1. cubic GeS (space group F-43m, No. 216): MACE-MPA-0 (machine-learned potential) (remark: doubtful: it includes the strain energy of another functional's geometry) heat of formation 0.05 eV atom⁻¹; vs experimental value: GeS (orthorhombic, Pnma): formation enthalpy = -69 kJ/mol
2. zinc-blende Si0.5Ge0.5: DFT-r2SCAN V/N 21.4 Å^3/atom
3. tetragonal CrMg2O4 (space group I4/mmm, No. 139): revPBE+U net spin moment 0.29 μ_B/atom
4. orthorhombic ordered W0.75Mo0.25S2 (space group Pmm2, No. 25), -2.4% (010) biaxial strain: DFT (LDA) V/N 16.3 Å^3/atom